{"compound": "YIr3B2(10-11) surface", "space_group": "P6/mmm", "system": "terminated by a half-occupied layer of Ir over B", "method": "r2SCAN meta-GGA", "specific surface energy [J m-2]": 1.9}
{"compound": "C54 TiGe2", "system": "dilute C_Ge", "method": "r2SCAN meta-GGA", "solution energy at the solubility limit [eV]": 4.13, "relaxation volume ΔV_rel [Å³ per solute atom]": -7.7}
{"compound": "MnCrCl6", "space_group": "C2", "method": "r2SCAN+U+rVV10", "monolayer strain on release from the crystal [%]": 0.0, "bulk interlayer spacing [Å]": 5.79, "minimum interlayer atom–atom distance [Å]": 3.59}
{"compound": "Na2BeB2O5", "space_group": "C2/c", "system": "self-trapped hole", "method": "r2SCAN meta-GGA", "self-trapping energy [eV]": 1.08, "level position above the VBM [eV]": 2.92, "structural distortion energy ΔE_dist [eV]": 1.84}
{"compound": "GeP2", "space_group": "Pbam", "system": "Se_P, site 4g at 0.16 0.3 0, in the growth that favours it most", "method": "r2SCAN+rVV10 with HSE06 band edges", "remark": "further charges may be stable", "E_form at the VBM (q = +1) [eV]": -0.18, "E_form at the VBM (q = -1) [eV]": 2.91}
{"compound": "SrBi6O4(PO4)4", "space_group": "P-1", "system": "Bi_Sr", "method": "HSE06 hybrid DFT", "(+/-) defect level above the top of the valence band [eV]": 3.97, "(+/-) defect level below the bottom of the conduction band [eV]": 0.96}
{"compound": "Ca3Cu2Zn2As4", "space_group": "P-3m1", "system": "Zn vacancy, in the growth that favours it most", "method": "r2SCAN with HSE06 band edges", "energy of defect formation with the Fermi level at the gap centre [eV]": -0.50}
{"compound": "Co3Al2Si3", "space_group": "P-1", "system": "(010) surface, ending in Si over Al", "method": "r2SCAN meta-GGA", "displacement of surface silicon atoms away from the middle of the slab [Å]": -0.13}